{"compound": "(001) alpha-cristobalite SiO2 surface", "space_group": "P4_32_12, no. 96", "system": "film thickness 5.3 Å", "experimental value": "SiO2 (amorphous): electron affinity = 0.9 eV (300 K, approximate)", "method": "DFT (PBE)", "electron affinity (EA) [eV]": 4.16}